Computed values

crystal & symmetry & theory & lattice thermal conductivity in its best direction at 300 K by the Boltzmann equation in r2SCAN [W/(m K)] \\
\hline
La$_2$GeCl$_2$ & P$\bar{3}$m1, #164 & r2SCAN+rVV10 & 3.12 \\